First-principles data

A Ge_In center (next to 3 As and 1 P) in CuPt-ordered In₂PAs (1 in 14) was studied in PET-MAD-S 1.6+D3(BJ) (machine-learned potential), where its substitutional energy equals 0.70 eV. Within r2SCAN, a C_N center in rhombohedral Zr₃N₂ [R3̄c] (1 in 12) is found to have a substitutional energy of 2.14 eV.